PBEsol gives Ba2AuP (R3m) a formation energy of -0.80 eV/atom. PBEsol gives Al7Ru2 (P-31m) a shear modulus (Hill average) of 52.71 GPa, a Young's modulus (Hill average) of 139.2 GPa, an elastic constant C11 of 178.0 GPa, an elastic constant C12 of 107.9 GPa, an elastic constant C13 of 84.15 GPa and an elastic constant C33 of 258.4 GPa. HISS gives CdF4Sr (I41/a) a calculated smallest direct gap of 7.711 eV, an elastic constant C11 of 114.0 GPa, an elastic constant C12 of 40.72 GPa, an elastic constant C13 of 19.43 GPa, an elastic constant C33 of 80.45 GPa and an elastic constant C44 of 18.18 GPa. r2SCAN gives InAl3BSb5 (R3m) a formation energy of 0.00 eV/atom. MACE-MPA-0 (machine-learned potential) gives KNaAl2Si2 (P4mm) (remark: without LO-TO splitting) a highest zone-center phonon frequency of 308 cm-1. PBEsol predicts that MgGeP2 (P-4m2) (-1% uniaxial strain along [100]) has an energy relative to the unstrained cell of 0.736 meV/atom and a uniaxial stress, positive in tension of -1.077 GPa. PBEsol gives Ba2O6PtZr (Fm-3m) (remark: doubtful) a mean electron effective mass of 0.41 m_e. PBEsol gives NaAcPb2Se4 (I4/mmm) a volume of 28.8 Å³/atom. PBEsol predicts that Al2Ga3N6Tl (P3m1) has a formation energy of -0.56 eV/atom. SevenNet-l3i5 (machine-learned potential) predicts that F6In2Th (P-62m) has a volume of 18.1 Å³/atom. optB88-vdW gives NbPd4Ti (Pmmm) (remark: doubtful: it includes the strain energy of another functional's geometry) a formation energy of -0.54 eV/atom. PBEsol predicts that N2TaV (P321) has a formation energy of -1.24 eV/atom.